DFT results

According to DFT-LDA, the (001) surface of Co (Fm-3m) (3.5 Å film) has a computed energy band gap of 0.00 eV. In the lab, bulk Co (A1, Fm-3m) shows a band gap of 0 eV (metallic, no gap).
At the r²SCAN level, a (101)-oriented tetragonal PtS surface (9.0 Å thick film) shows a computed energy band gap of 0.55 eV. As measured, bulk PtS (tetragonal, B17, P42/mmc) has an optical gap of 0.8 eV (polycrystal).